Simulation summary

Calculations on AsIrTe [Pca21, no. 29] with r²SCAN+D3(BJ) yield a CBM effective mass of 0.72 m_e.

Calculations on Ba2SiSeS4 [Cm] with MVS yield a CBM effective mass of 0.99 m_e.

With DFT-PBEsol, we obtain for Cs2Te3 [Immm, no. 71] a CBM effective mass of 0.24 m_e.

With MVS, we obtain for HfO6Sr2Ti [I4/m, no. 87] (remark: doubtful) a CBM effective mass of 0.84 m_e.

With hybrid DFT (HSE06), we obtain for Al4GeSnTe2 [I-4, no. 82] a CBM effective mass of 0.20 m_e.

Calculations on InGa4BAs6 [Pm] with DFT (r2SCAN) (remark: doubtful: the gap is so narrow that the bands may be inverted) yield a CBM effective mass of 0.06 m_e.

Calculations on Ni2V2O7 [C2/m] with r²SCAN+rVV10 yield a CBM effective mass of 1.87 m_e.

Calculations on CaHgP2Sr [Cmc21, no. 36] with DFT-PBEsol yield a CBM effective mass of 0.14 m_e.

Calculations on Sn3S5Se [Cm] with DFT (LDA) (remark: doubtful) yield a CBM effective mass of 0.43 m_e.

With hybrid DFT (HSE06), we obtain for ordered SiSe0.5S0.5 [P1, no. 1] a CBM effective mass of 0.34 m_e.

Calculations on Cl6LiRbTe [P312, no. 149] with DFT-PBEsol yield a CBM effective mass of 1.69 m_e.

With HLE17, we obtain for Mg2N3Ta [C2/c, no. 15] a CBM effective mass of 0.76 m_e.

With r²SCAN+D3(BJ), we obtain for PS12Sb7 [Pm, no. 6] a CBM effective mass of 0.59 m_e.

Calculations on SrLaAsS [R3m] with SCAN+rVV10 yield a CBM effective mass of 0.35 m_e.

Calculations on Al3Co3Li3NbTa2 [Imm2, no. 44] with DFT (r2SCAN) (remark: doubtful) yield a CBM effective mass of 0.36 m_e.

Calculations on Cs2H6MnNa [P-3m1, no. 164] with hybrid DFT (HSE06) (remark: doubtful) yield a CBM effective mass of 1.21 m_e.